DFT results

- Ni3ScB2 (space group P6/mmm): r2SCAN+rVV10 V/N 10.2 A^3/atom
- Sn4Ge7Si (space group P3m1): PBEsol c33 120.4 GPa, c44 26.96 GPa, isotropic Poisson ratio (VRH) 0.285, empirically estimated Vickers hardness 4.279 GPa, polycrystalline longitudinal sound velocity 4.204 km/s, transverse sound velocity v_t of the polycrystalline aggregate 2.306 km/s
- GaAlIn2As2PSb (space group Pm): r2SCAN V/N 26.5 A^3/atom
- Hf3Si2 (space group P4/mbm), under biaxial strain of +1% in the (001) plane: r2SCAN lowest optical phonon frequency at Γ (imaginary shown as negative) 99.18 cm⁻¹
- Al3In2As5 (space group I-4m2): r2SCAN+D3(BJ)+SOC V/N 24.6 A^3/atom
- Cd2Mg2NaP3 (space group R-3m): PBEsol m_e* 0.08 m_e
- Pd3Sc2Mg (space group P4/mmm), under uniaxial strain of +3.6% in the [110] direction: PBEsol energy difference ΔE with respect to the unstrained lattice 8.672 meV atom⁻¹, σ_uniaxial (tensile > 0) 4.579 GPa
- SnAg2Cl6 (space group R-3): PET-MAD-S 1.6 (machine-learned potential) bulk modulus B_0 13 GPa
- Zn2Au3Ta (space group P4/mmm): HSE06 V/N 16.4 A^3/atom
- KIBr2 (space group R-3m): LDA formation energy from the elements -1.22 eV per atom
- BeMgCd4S2Se4 (space group Cm): r2SCAN hole eff. mass (directional harmonic avg.) 0.396 m_e, alloy formation enthalpy from the P3m1 parent compounds Cd2BeSSe2 and Cd2MgSSe2 -0.854 meV atom⁻¹
- AlIn2PSb2 (space group I-4m2): PBEsol+D3 hole eff. mass (directional harmonic avg.) 0.083 m_e